Simulation summary

## α-Ga2O3 in R-3c, Na on Ga's site, charge -2
r2SCAN meta-GGA results
displacement of Na from the lattice site: 0.09 Å